Simulation summary

- rhombohedral Al5CuNi2(11-20) (space group R3m), film 6.9 angstroms in thickness: DFT-r2SCAN surface formation energy 1.39 J/m2
- tetragonal AlPtRuTi(110) (space group P4mm), film 6.6 angstroms in thickness: DFT-HSE06 (remark: doubtful: it includes the strain energy of another functional's geometry) surface formation energy 1.83 J/m2
- orthorhombic La3Pd(110) (space group Cmcm), film 3.7 angstroms in thickness: DFT-r2SCAN surface formation energy 0.90 J/m2
- tetragonal Co5Ga4Mg(110) (space group P4/mmm), film 8.1 angstroms in thickness: DFT-r2SCAN (remark: doubtful) surface formation energy 1.45 J/m2
- tetragonal BaCuGa3(100) (space group I4mm), film 4.4 angstroms in thickness: DFT-r2SCAN surface formation energy 0.83 J/m2
- ScW (space group P4/nmm), (001) surface, 7.5 Å film: DFT-PBEsol surface formation energy 0.84 J/m2
- tetragonal Ba2La4O2Sb3(101) (space group I4/mmm), film 14.5 angstroms in thickness: DFT-PBEsol surface formation energy 0.78 J/m2
- trigonal IrRu(10-10) (space group P-3m1), film 7.0 angstroms in thickness: DFT-PBEsol surface formation energy 3.10 J/m2
- Rb2NaRhCl6 (space group P-3m1), (11-20) surface, 10.4 Å film: DFT (LDA) (remark: doubtful: it includes the strain energy of another functional's geometry) surface formation energy 0.19 J/m2
- Ag3CuIn3 (space group P63/mmc), (10-11) surface, 7.6 Å film: DFT-PBEsol surface formation energy 0.84 J/m2
- cubic CoGaGe(110) (space group F-43m), film 11.8 angstroms in thickness: PET-OMat-S (machine-learned potential) surface formation energy 1.10 J/m2
- tetragonal AgSi2SrZn(100) (space group I-4m2), film 8.5 angstroms in thickness: r2SCAN+D3(BJ) surface formation energy 1.26 J/m2